Calculated properties

compound & symmetry & system & method & density of states within about 0.4 eV of the Fermi level [states/eV per atom] \\
\hline
SnZn$_{6}$Ag$_{6}$ & C2/m, No. 12 & neutral B interstitial, 26-atom cell & HISS & 0.202 \\